Computed values

β-Ga2O3 (#12), nearest-neighbor Li_Ga–N_O pair, charge 0, spin 1/2, on the O site with 3 Ga at a mean 1.91 Å and the Ga site with 6 O at a mean 2.00 Å, about C1 symmetry, nucleus: Ga with 5 O at 1.94 to 2.03 Å and 1 N at 2.11 Å, 2.11 Å from the atom with the most spin / HSE06 (remark: the isotropic part lacks core polarization) / principal ⁶⁹Ga hyperfine value (smallest in size): -54.0 MHz / principal ⁶⁹Ga hyperfine value (middle in size): -57.1 MHz / principal ⁶⁹Ga hyperfine value (largest in size): -58.3 MHz
zincblende GaAs, nearest-neighbor As_Ga–Ga_As pair, charge +1, spin 1/2, about Cs symmetry, nucleus: Ga with 3 As at 2.43 to 2.48 Å and 1 Ga at 2.49 Å, 2.49 Å from the atom with the most spin, mean of 2 alike / HSE06 (remark: probably depends on the cell's size; sensitive to the k-mesh; the isotropic part lacks core polarization) / principal ⁶⁹Ga hyperfine value (smallest in size): 162 MHz / principal ⁶⁹Ga hyperfine value (middle in size): 166 MHz / principal ⁶⁹Ga hyperfine value (largest in size): 287 MHz
wurtzite GaN, nearest-neighbor Mn_Ga–V_N pair, charge +2, spin 3/2, about Cs symmetry, nucleus: Ga with 3 N at 1.89 to 1.90 Å, 3.48 Å from the atom with the most spin, mean of 2 alike / HSE06 (remark: may be spin-contaminated; the isotropic part lacks core polarization) / principal ⁶⁹Ga hyperfine value (smallest in size): -15.9 MHz / principal ⁶⁹Ga hyperfine value (middle in size): -16.4 MHz / principal ⁶⁹Ga hyperfine value (largest in size): -41.7 MHz